{"compound": "ruthenium monosilicide (RuSi)", "space_group": "No. 221", "system": "Rh in solid solution, rich limits from the elemental reference phases or the onset of spontaneous vacancy formation, neglecting secondary compound phases", "method": "optB86b-vdW on r2SCAN geometries", "remark": "the same calculation in r2SCAN missed its lab check; this route is in doubt", "equilibrium E_a for Ru-vacancy-assisted diffusion from the ground-state site, Ru-rich [eV]": 4.96, "equilibrium activation energy for diffusion by the Si vacancy mechanism, relative to its most stable site (Ru-rich limit) [eV]": 3.67, "equilibrium activation energy for diffusion by the Ru vacancy mechanism, relative to its most stable site (Si-rich limit) [eV]": 4.36, "equilibrium E_a for Si-vacancy-assisted diffusion from the ground-state site, Si-rich [eV]": 5.47}